We ran HSE06 on the neutral calcium vacancy in Ca2Pt4Zn3Ga (space group No. 115) (calculated in a cell of 30 atoms) and found that its density of states within about 0.4 eV of the Fermi energy is 0.261 states/eV per atom.

When a (110) slab of TiMoGe4 (space group No. 22) (8.5 Å thick film) is calculated with r2SCAN+SOC, the EA is 4.22 eV.

We ran r2SCAN+D3(BJ) on a nanosheet of TiSnPtS6 (space group No. 146) (number of layers: 4) and found that its cleavage energy is 0.36 J/m^2.

When Ge substituting for O (2-fold site) in VMoO5 (space group P4/n) (1 in 20) is calculated with r2SCAN (remark: doubtful: it includes the strain energy of another functional's geometry), the energy of substitution is 4.38 eV.

When substitutional iodine on the selenium site in Cu2HgSiSe2Te2 (space group No. 5) (sublattice concentration 1/8) is calculated with GAM (remark: doubtful), the energy of substitution is 0.48 eV.

We ran PBEsol on MgHf3N (space group Cmcm) and found that its formation energy per atom is -0.73 eV per atom.

When Ge3Bi11SeTe21 (space group No. 157) is calculated with rVV10, the maximum spin magnetic moment on a single atom is 0.199 μ_B.

We ran HSE06 on FrCsH2O2 (space group No. 8) and found that its Debye temperature from elastic constants is 128.3 K.

When the neutral germanium vacancy (5-fold site) in Ca2AgZn4Ge3 (space group No. 115) (30-atom cell, μi = μi(pure element)) is calculated with r2SCAN, the E_form is 1.50 eV.

We ran PBEsol on a neutral selenium antisite on the tellurium site (site 1 of 2) in Pb6SSe3Te2 (space group No. 99) (24-atom cell, μi = μi(pure element)) and found that its E_form is -0.39 eV.

When a (110) film of Ir2ZnAl (about 13 Å thick, with Cu for the outermost Ir) is calculated with vdW-DF-C09 (remark: doubtful), the density of states within about 0.2 eV of the Fermi energy is 0.306 states/eV per atom.

When the (010) surface of CdGeN2 (space group Pna21) (6.9 Å film) is calculated with PET-OMat-S (machine-learned potential), the surface energy σ is 1.30 J/m^2.

We ran PET-OMat-S (machine-learned potential) on a neutral sulfur antisite on the platinum site (site 4 of 4) in ordered PtS0.25Se1.25Te0.5 (space group No. 1) (24-atom cell, μi = μi(pure element)) (remark: doubtful: it includes the strain energy of another functional's geometry) and found that its E_form is 2.52 eV.

We ran PBEsol on substitutional phosphorus on the sulfur site (site 2 of 2) in BaLaMn2S5 (space group No. 123) (sublattice concentration 1/20) (remark: not the ground state) and found that its density of states within about 0.4 eV of the Fermi energy is 0.373 states/eV per atom, its spin polarization near the Fermi level is -3.60 %, its total spin magnetic moment of the cell is 32.9 μ_B and its maximum spin magnetic moment on a single atom is 3.622 μ_B.

When a neutral H interstitial in Ga3AlAs2Sb2 (space group P1) (32-atom cell) is calculated with r2SCAN (remark: doubtful: the moment doesn't fit the electron count, so bands are partly filled on this k-mesh), the total spin magnetic moment of the cell is 0.667 μ_B and the maximum spin magnetic moment on a single atom is 0.049 μ_B.

We ran TPSS on TiMo3Se2Te6 (space group No. 156) (remark: doubtful: it includes the strain energy of another functional's geometry) and found that its formation energy per atom is -0.45 eV per atom.